Calculated properties

When vanadium (V, which isn't a vacancy) on Al's site in wurtzite AlN (P63mc) (charge +1, spin 1/2, about Cs symmetry, nucleus: V with 4 N at 1.87 to 1.91 Å, part of the defect and with the most spin) is calculated with PBEsol on HSE06 geometries (remark: not a gapped ground state in this method; sensitive to the k-mesh), the net spin on the atom (in its Voronoi cell) is 0.918 electrons.

When the wet-etch step in which HF, together with HCl, breaks the Si-O bond of Si(OH)2F-OH in water (reactants plus 3 explicit H2O, preformed etchant complex conc. 1 M, associative mechanism) is calculated with ωB97M-V/C-PCM//B3LYP-D4 (remark: this method missed its lab check), the Gibbs energy of the reactant complex relative to the separated reactants (25 °C) is 16.1 kJ/mol, the Gibbs energy of the first transition state relative to the separated reactants (Si-F forms and H transfer, 25 °C) is 50.1 kJ/mol, the Gibbs energy of the first intermediate relative to the separated reactants (adduct, 25 °C) is 33.2 kJ/mol, the Gibbs energy of the second intermediate relative to the separated reactants (adduct, 25 °C) is 7.5 kJ/mol, the Gibbs energy of the third transition state relative to the separated reactants (Si-O breaks, 25 °C) is 14.5 kJ/mol and the Gibbs energy of the product complex relative to the separated reactants (25 °C) is -6.6 kJ/mol.

When a regular Si-O bond near the interface of SiO2 on relaxed Si0.25Ge0.75(001) (0.4 Å into the Si0.25Ge0.75 from interface 1, total charge 0, reaction: Si-O + H2 → Si-H + H-O) is calculated with r2SCAN+rVV10 (remark: one path at one site in one model; not checked against measurements), the forward barrier is 2.21 eV.

When chemical (antisite) disorder in orthorhombic TiSi (No. 62) (LRO parameter S = 0.50 (S = 1 ordered, S = 0 random), ferromagnetic starting moments, static lattice, direction-averaged) is calculated with PBEsol + Kubo-Greenwood (remark: not checked against measurements; the lattice partly rebuilt itself on relaxing; a cell changed shape, which a film might not allow; relaxed without spin), the residual resistivity of one spin channel alone (spin parallel to the starting moments) is 370 μΩ cm and the residual resistivity of one spin channel alone (spin antiparallel to the starting moments) is 370 μΩ cm.

We ran r2SCAN on HSE06 geometries on Se on the N site in β-Si3N4 (charge +2, spin 1/2, on the N site with 3 Si at a mean 1.73 Å, about C3h symmetry, nucleus: N with 3 Si at 1.78 Å, 2.75 Å from the atom with the most spin, mean of 2 alike) (remark: in a test radical the isotropic part was over 25% off the all-electron value) and found that its isotropic ¹⁴N hyperfine coupling a is 23.3 MHz and its axial ¹⁴N hyperfine coupling b (A∥ = a + 2b) is 10.3 MHz.

We ran DD-r2SCAN on a defect pair of a missing Sn atom and Ta on the Sn site in rutile SnO2 (No. 136) (global-minimum configuration found for each charge state) (remark: the supercell may bias an open shell's anisotropy; not checked against measurements) and found that its slope of the formation energy with tensile biaxial strain in the (001) plane (charge -2, Fermi level at the valence band top) is -190 meV/%, its slope of the formation energy with tensile strain under uniaxial stress along [100] (charge -2, Fermi level at the valence band top, minimum over orientations) is -49 meV/% and its slope of the formation energy with tensile strain under uniaxial stress along [100] (charge -2, Fermi level at the valence band top, maximum over orientations) is -27 meV/%.

When Pb_1 on clean TaC(100) is calculated with RPBE (remark: the same calculation in r2SCAN+rVV10 missed its lab check on metal adatoms), the adsorption energy from the free atom (negative if bound) is -2.434 eV.

When an O atom (bonded to 1 Si at 1.62 Å, 1 Hf at 2.07 Å and 1 Zr at 2.45 Å; 3.1 Å from the defect's centre; 0.1 Å into the orthorhombic Hf0.5Zr0.5O2 from the interface) at an O vacancy with added F (charge -1; 0.7 Å into the orthorhombic Hf0.5Zr0.5O2 from the interface) in a stack of interface model of orthorhombic Hf0.5Zr0.5O2(100) on a-SiO2 is calculated with PBEsol ΔSCF on HSE06 geometries (remark: atoms' shifts narrowly missed their lab check; one small model of the interface; the alloy is an ordered stand-in), the core-level O 1s binding-energy shift (relative to the same atom without the defect) is -0.41 eV, the initial-state part of the O 1s shift (relative to the same atom without the defect) is -0.33 eV and the final-state (screening) part of the O 1s shift (relative to the same atom without the defect) is -0.08 eV.

When the reaction CHC* → CH* + C* on Al/Cu-terminated η2-CuAl(001) (axes b < c < a) is calculated with harmonic transition-state theory on optB88-vdW//rev-vdW-DF2 (remark: the same calculation in rev-vdW-DF2 missed its lab check on barriers; the surface itself rearranges), the log10 of the forward rate constant in s⁻¹ (200 °C) is -6.6, the log10 of the forward rate constant in s⁻¹ (300 °C) is -3.4, the log10 of the forward rate constant in s⁻¹ (400 °C) is -1.1 and the log10 of the backward rate constant in s⁻¹ (300 °C, per site at unit coverages) is -1.1.

When P21/c Hf0.5Zr0.5O2 with 6.25% of the cations replaced by Li, charge-balanced by O vacancies at 4.69% site concentration (zero stress, one Hf15Zr15Li2O61 special quasirandom structure (SQS)) is calculated with r2SCAN+rVV10, the mean Bader charge of Li is 0.91 e, the mean Bader charge of Hf is 2.71 e, the mean Bader charge of Zr is 2.67 e and the mean Bader charge of O is -1.35 e.

When CCCHC(CF2)O adsorbed on Al/Cu-terminated θ-CuAl2(101) is calculated with RPBE//rev-vdW-DF2 (remark: the same calculation in rev-vdW-DF2 missed its lab check), the formation energy (against CH4(g), H2O(g), HF(g) and H2(g)) is 10.07 eV.

When vacancy-assisted Hf migration in hexagonal Ta2AlC (No. 194) (starting from an Hf_Al–V_Al pair, whose minimum-energy arrangement puts Hf on the Ta sublattice) is calculated with RPBE on r2SCAN geometries (remark: the same calculation in r2SCAN missed its lab check), the activation energy of diffusion at a fixed vacancy concentration is 1.12 eV.

We ran binary-encounter-Bethe (BEB) theory on Hartree-Fock orbitals with an ωB97M-V threshold on gaseous PtCl2(cod) (name: dichloro(1,5-cyclooctadiene)platinum) (remark: not checked against measurements) and found that its electron-impact ionization rate coefficient (Maxwellian electrons, kT = 2 eV) is 8.4e-16 m³/s, its electron-impact ionization rate coefficient (Maxwellian electrons, kT = 3 eV) is 6.4e-15 m³/s, its electron-impact ionization rate coefficient (Maxwellian electrons, kT = 5 eV) is 4e-14 m³/s and its electron-impact ionization rate coefficient (Maxwellian electrons, kT = 10 eV) is 2e-13 m³/s.

We ran rev-vdW-DF2 on H atom on the mixed Al/Ir-terminated IrAl(110) surface bearing 5.9 Al(CH3)/nm² (periodic surface cell of 1.02 square nanometres) and found that its net Bader charge on the adsorbate is -0.26 e, its work function change on adsorption is -0.12 eV and its highest harmonic wavenumber of the adsorbate is 1931 cm-1.

When O at a vacancy of Ni near Ni on Al's site in orthorhombic Ni5Al3 (No. 65) (replacing one 4j Al atom, with the a axis shorter than b) is calculated with GGA-PBEsol (remark: not checked against measurements; probably only metastable against splitting into two defects), the formation energy relative to that of off-center O on Al's site, at the 4j Al site is -0.71 eV.

We ran HSE06 on r2SCAN geometries on a Zn atom (bonded to 4 O; 3.48 Å from the defect) at interstitial H (charge -1; as a hydroxyl; nearest metals In at 2.6 Å, Zn at 2.6 Å, In at 2.6 Å, In at 2.9 Å and Zn at 2.9 Å) in amorphous ternary oxide containing indium and zinc in a mole ratio of 1 to 1 (remark: such values missed their lab check; a learned potential made the glass; metals trap two of the electrons, and in HSE06 such forms are almost never as stable as charge +1; includes a lasting rearrangement of the glass) and found that its quadrupole coupling C_Q of ⁶⁷Zn is 21.3 MHz.